With r²SCAN+rVV10, we obtain for orthorhombic BaZnF4(010)/cubic BaSnO3(110), fit 2 a work of separation of 1.27 J/m², a shortest distance across of 1.91 Å and an interface dipole of -0.128 eV. Calculations on a PtSeS/Mo0.25W0.75Te2 heterobilayer with HSE06 with r²SCAN's spin-orbit shift yield a theoretical lower sheet's gap of 1.22 eV and a theoretical upper sheet's gap of 2.11 eV. With r²SCAN+rVV10, we obtain for bcc Nb(110)/fcc Cu(100), fit 2 a work of separation of 3.71 J/m², a shortest distance across of 2.55 Å and a contact potential of 0.0742 eV. With r²SCAN+rVV10, we obtain for TaN(10-10) [P-6m2]/orthorhombic OsP2(101), fit 2 (remark: this method failed a lab check: work of separation) a work of separation of 2.60 J/m².